With DFT (PBE), we obtain for the (0001) face of Rb3Bi (No. 194) (slab thickness = 5.8 Å) a γ_surf of 0.15 J/m2. With DFT-LDA, we obtain for a sheet of ScGeBiTe4 (R3m) (1 layer) a cleavage energy E_cl of 0.38 J/m2. With DFT (PBE), we obtain for the (10-10) face of CoMn (No. 166) (slab thickness = 4.2 Å) (remark: doubtful: it includes the strain energy of another functional's geometry) a γ_surf of 3.12 J/m2. With DFT (PBEsol), we obtain for a sheet of In5GaTe4Se2 a formation energy of -0.34 eV per atom. Calculations on Ti3SnO8 (Immm) with DFT (r2SCAN) yield a calculated largest eigenvalue gap in the neighborhood of the Fermi level of 2.206 eV and a calculated E_gap (HOMO-LUMO) of 2.206 eV. With DFT (r2SCAN), we obtain for the (001) face of FeTi2S4 (No. 12) (slab thickness = 5.1 Å) a near-Fermi-level density of states (DOS, window half-width ≈ 0.2 eV) of 0.608 states/eV per atom. Calculations on the (010) surface of InGa2N3 (Imm2) (20.0 Å film) with DFT (PBE) yield a mean nearest-neighbor separation of 1.982 Å, a distance between the top and bottom atomic planes of the slab of 18.62 Å and a smallest interatomic separation of 1.884 Å. With DFT (PBE), we obtain for ferroelectric LiTaO3 (remark: doubtful: it includes the strain energy of another functional's geometry) a formation energy of -2.72 eV per atom. When LiTaO3 (R3c) is measured, the formation enthalpy is -1419.2 kJ/mol (hexagonal, 298 K). With DFT (PBEsol), we obtain for the point defect S_Hg⁰ in Cd2HgS3 (No. 119) (biaxially strained by +1% in the (001) plane, cell of 30 atoms) an average outward movement of the atoms coordinating the defect site of -0.030 Å and a largest host-atom relaxation distance of 0.298 Å. With DFT (PBE), we obtain for Sn2Si6Ge3C5 (No. 44) a D_calc of 4.548 g cm⁻³, a mean nearest-neighbor separation of 2.067 Å, a unit cell dimension a of 6.679 Å, a lattice parameter b of 7.269 Å, a lattice parameter c of 10.29 Å and an average bond length from Ge to its 4 closest atoms of 2.393 Å. With DFT (PBEsol), we obtain for a neutral As vacancy in Ga3PAsSb (P3m1) (24-atom cell) an average outward movement of the atoms coordinating the defect site of -0.504 Å and a largest host-atom relaxation distance of 1.726 Å. With DFT (PBE), we obtain for the (001) face of C49 TiSi2 (No. 63) (slab thickness = 7.1 Å) a near-Fermi-level density of states (DOS, window half-width ≈ 0.2 eV) of 0.462 states/eV per atom.